First-principles data

Calculations on Ag₅ZrMg₄ in P4/mmm with WC yield a density of states within about 0.2 eV of the Fermi energy of 0.483 states/eV per atom.

With WC, we obtain for PdPtFe₆ in Fm3̄m a density of states within about 0.2 eV of the Fermi energy of 1.054 states/eV per atom, a spin polarization near the Fermi level of -66.92 % and a largest local spin magnetic moment μ_spin of 2.687 Bohr magnetons.

Calculations on Ni₅Si in C2/m with WC yield a density of states within about 0.2 eV of the Fermi energy of 1.226 states/eV per atom, a spin polarization near the Fermi level of -24.18 % and a largest local spin magnetic moment μ_spin of 0.183 Bohr magnetons.

Calculations on ordered Hf₀.₅Zr₀.₅SeTe in P3̄m1 (keeping the HfTiSe₂Te₂ lattice) with rMS-RPBEl (remark: doubtful) yield a density of states within about 0.2 eV of the Fermi energy of 0.281 states/eV per atom.

With r²SCAN, we obtain for In₂Ag₅ in P1̄ a density of states within about 0.2 eV of the Fermi energy of 0.267 states/eV per atom.

With vdW-DF-C09, we obtain for NiCoPt₂Ge₂ in P4̄m2 (keeping the Pt₂NiPdGe₂ lattice) a density of states within about 0.2 eV of the Fermi energy of 0.503 states/eV per atom.

Calculations on cubic VCaO₃ in Pm3̄m with AM05+U yield a density of states within about 0.2 eV of the Fermi energy of 0.276 states/eV per atom, a spin polarization near the Fermi level of 100 % and a largest local spin magnetic moment μ_spin of 1.098 Bohr magnetons.

Calculations on CuCo₂Zr₂ in Immm with GGA-PBEsol yield a density of states within about 0.2 eV of the Fermi energy of 0.913 states/eV per atom.

With BLYP, we obtain for B19 IrW a density of states within about 0.2 eV of the Fermi energy of 0.679 states/eV per atom and a mean Fermi velocity ⟨v_F⟩ of 5.522 10⁵ m/s.

Calculations on ordered Mg₀.₈₇₅Zn₀.₁₂₅ in P6̄m2 ([11̄00] axis strained by +1%, remaining dimensions unchanged) with HSE12s (remark: doubtful) yield a density of states within about 0.2 eV of the Fermi energy of 0.323 states/eV per atom.

With WC, we obtain for AgIrHf in Cmcm (keeping the HfIrCu lattice) a density of states within about 0.2 eV of the Fermi energy of 0.401 states/eV per atom.

Calculations on Ga₄AuPt₃Sr₂ in P4̄m2 ((001) in-plane biaxial strain of -1%) with LAK yield a density of states within about 0.2 eV of the Fermi energy of 0.464 states/eV per atom.